With r2SCAN+rVV10, we obtain for HgCdSeS in R3m, #160 a bulk modulus of 58 GPa. Calculations on Zn2SnGeN4 in Pmn21 with r2SCANh yield an electronic permittivity of 5.77, a lowest optical vibration at Γ of 109 cm⁻¹ and a highest vibration at Γ, with the longitudinal shift of 776 cm⁻¹. With HSE06 with spin-orbit coupling where it matters, at 300 K, we obtain for In4SnSe8 in R3m, #160 a density-of-states mass of the electrons in HSE06 of 0.08 mₑ. Calculations on Sc3ZnC in Imma, #74 with phonons alone in r2SCAN, at 300 K yield a mean free path of electrons at 300 K in r2SCAN, with any correction for spin-orbit coupling of 1.6 nm and a phonon-limited resistivity at 300 K of 182.86 μΩ cm. Calculations on Ti2GaN in P63/mmc, #194 (partner: Ti(0001), face: (0 0 1)) with r²SCAN yield a work of adhesion to Ti(0001) by r2SCAN of 4.36 J/m² and a wetting ratio with Ti(0001) by r2SCAN of 0.99. With HSE, we obtain for orthorhombic CrVO4 in Cmcm a free path beyond which half of the heat is carried at 300 K by the Boltzmann equation in HSE06 of 74.8 nm and a share of the heat-carrying phonons' scattering that is by four-phonon collisions at 300 K by the Boltzmann equation in HSE06 of 3.0 %. With r2SCAN+rVV10, we obtain for InAl4As5 in Imm2 a lattice thermal conductivity along a at 300 K by the Boltzmann equation in r2SCAN of 33.15 W/(m K), a lattice thermal conductivity along b at 300 K by the Boltzmann equation in r2SCAN of 18.81 W/(m K), a lattice thermal conductivity along c at 300 K by the Boltzmann equation in r2SCAN of 24.50 W/(m K), a free path beyond which half of the heat is carried at 300 K by the Boltzmann equation in r2SCAN of 291.5 nm, a mean lattice thermal conductivity with one isotope of each element at 300 K by the Boltzmann equation in r2SCAN of 25.51 W/(m K) and a share of the heat-carrying phonons' scattering that is by four-phonon collisions at 300 K by the Boltzmann equation in r2SCAN of 11.6 %. Calculations on the (20-21) surface of Fe3InGe2 in P6/mmm with r²SCAN yield a surface energy of 1.33 J/m². With an optimally tuned hybrid (PBE-based, with a spin-orbit correction), we obtain for wurtzite-derived orthorhombic zinc tin nitride in Pna21, #33 a calculated excess of the least direct gap over the band gap, by the optimally tuned hybrid of 0.00 eV. Calculations on Sc2S in P4/nmm, #129 with r²SCAN yield a net magnetic moment of 0.12 μB per atom. Calculations on SbO(PO4) in P212121 (temperature: 300) with Boltzmann equation in the hybrid HSE06 yield a mean lattice thermal conductivity at 300 K by the Boltzmann equation in HSE06 of 5.67 W/(m K), a lattice thermal conductivity in its worst direction at 300 K by the Boltzmann equation in HSE06 of 3.31 W/(m K), a ratio of the best direction's lattice thermal conductivity to the worst's at 300 K by the Boltzmann equation in HSE06 of 2.72, a mean width of the phonons, as a share of their frequency, at 300 K by the Boltzmann equation in HSE06 of 1.24 % and a share of the lattice thermal conductivity that is tunnelling between modes at 300 K by the Boltzmann equation in HSE06 of 4.90 %. Calculations on ScAsTe in Pnma, #62 with r2SCAN with spin-orbit coupling yield a band gap by r2SCAN with spin-orbit coupling of 0.26 eV. With vdW-DF-cx, we obtain for CuAlP2Se6 in R3 a density of 4.77 g/cm³ and an energy above competing phases of -13 meV/atom. With r²SCAN, we obtain for TbAlH6 in R-3, #148 (remark: 4f levels left out) a calculated band gap of 2.62 eV. With r²SCAN, we obtain for Ca4Nb2O9 in P-3c1, #165 a bulk modulus of 126 GPa. Calculations on Mg6ZrO8 in Fm-3m, #225 with HSE yield a net magnetic moment of 0.00 μB per atom. Calculations on Hf2PdAu3 in P4mm, #99 with r²SCAN yield a shear modulus of 66 GPa and a Young's modulus of 176 GPa. Calculations on Ca2Mg2As2O in I4/mmm, #139 with r²SCAN yield a density-of-states mass of the electrons of 0.35 mₑ, a density-of-states mass of the holes of 1.67 mₑ, an electrons' least distance to the next band, among the states near their edge of 0.89 eV, an electron mass in the lightest direction of 0.18 mₑ, an electron mass in the heaviest direction of 1.56 mₑ and a distance from the electrons' edge to the other spin's of 0.00 eV. With r²SCAN, we obtain for Eu2AsCl in R-3m a density of 6.04 g/cm³, an energy above competing phases of 7 meV/atom and a cohesive energy of 4.07 eV/atom. Calculations on LaEuAlO4 in I4mm, #107 (temperature: 300) with HSE yield a share of the heat-carrying phonons' scattering that is by four-phonon collisions at 300 K by the Boltzmann equation in HSE06 of 6.5 % and a free path beyond which half of the heat is carried at 300 K by the Boltzmann equation in HSE06 of 47.4 nm. Calculations on Ba2Te3 in P-1, #2 with r²SCAN yield a net magnetic moment of 0.00 μB per atom. With GGA-PBEsol, we obtain for 211 MAX phase Zr2AlC (compare: mixture) a volume in PBEsol of 16.99 Å³ per atom and a formation energy in PBEsol of -0.707 eV per atom. Calculations on a (130) slab of RbAlS3 in Cc, #9 with r²SCAN yield a surface energy of 0.19 J/m². Calculations on CuPS in Pnma, #62 with Boltzmann equation in r2SCAN yield a share of the lattice thermal conductivity that is tunnelling between modes at 300 K by the Boltzmann equation in r2SCAN of 1.50 % and a mean width of the phonons, as a share of their frequency, at 300 K by the Boltzmann equation in r2SCAN of 1.86 %.